DFT results

[DFT-r2SCAN] TiZr3Mo2C3 (space group P3m1): ΔHf = -0.5 eV/atom
[MACE-MPA-0 (machine-learned potential)] Ag2HgGeTe2S2 (space group C2): ΔHf = -0.2 eV/atom
[DFT-r2SCAN] tetragonal ZrSrO3 (remark: doubtful: two programs disagree under PBEsol): ΔHf = -3.6 eV/atom; vs observed: ZrSrO3 (Pnma): formation enthalpy = -1767.3 kJ/mol (298 K)
[DFT-PBEsol] Ti2Ge (titanium germanide) (space group #189): ΔHf = -0.7 eV/atom
[DFT-PBEsol] PbBiF5 (lead bismuth fluoride) (space group #15): ΔHf = -2.3 eV/atom
[WC] Na3AuTe2 (sodium gold telluride) (space group #167): ΔHf = -0.7 eV/atom
[r2SCAN+SOC] Ta3C2 (tantalum carbide) (space group #167): ΔHf = -0.7 eV/atom
[DFT-HSE06] NbMo5 intermetallic (space group #65) (remark: doubtful: it includes the strain energy of another functional's geometry): ΔHf = -0.1 eV/atom
[rVV10] HfSnTe4 (space group P3m1): ΔHf = -0.4 eV/atom
[rVV10] Mg2CdHgSe4 (magnesium cadmium mercury selenide) (space group #6) (remark: doubtful: it includes the strain energy of another functional's geometry): ΔHf = -0.7 eV/atom
[rev-vdW-DF2] ZnAuCsTeSe (space group #12): ΔHf = -0.6 eV/atom
[DFT (LDA)] K2TiCl6 (potassium titanium chloride) (space group #164): ΔHf = -2.1 eV/atom; vs observed: K2TiCl6 (Fm-3m): formation enthalpy = -1747 kJ/mol
[DFT-PBEsol] AuCuAg intermetallic (space group #156): ΔHf = 0.0 eV/atom
[r2SCAN+rVV10] KSbO2 (space group C2/c) (remark: doubtful: it includes the strain energy of another functional's geometry): ΔHf = -1.7 eV/atom
[DFT-r2SCAN] SrZnAs (strontium zinc arsenide) (space group #12): ΔHf = -0.9 eV/atom
[PET-OMat-S (machine-learned potential)] W2IrPt intermetallic (space group #123): ΔHf = -0.2 eV/atom